formula  case  theory  remark  quadrupole coupling C_Q of ¹⁷O [MHz]
Ga-Zn-O in the amorphous phase (Ga:Zn at. ratio 1:5)  O atom (bonded to 1 Ga and 3 Zn at 1.88 to 2.01 Å), defect-free, melt-quenched sample 7  HSE06 on r²SCAN geometries  such values missed their lab check; a learned potential made the glass  1.49